Compound, Space group, System, Method, Result
platinum tribromide, #150, -, WC, density of states within about 0.4 eV of the Fermi level 0.564 states/eV per atom
SrMn2N3, #63, -, DFT (r2SCAN), density of states within about 0.4 eV of the Fermi level 0.534 states/eV per atom
Pd5Si2, #15, at p = 8 GPa, rSCAN, density of states within about 0.4 eV of the Fermi level 0.298 states/eV per atom
Ti2Ir, Fd-3m, +1.2% biaxial strain in the (111) plane, DFT (r2SCAN), "density of states within about 0.4 eV of the Fermi level 1.101 states/eV per atom; energy relative to the unstrained cell 2.664 meV/atom; mean in-plane stress, positive in tension 2.532 GPa"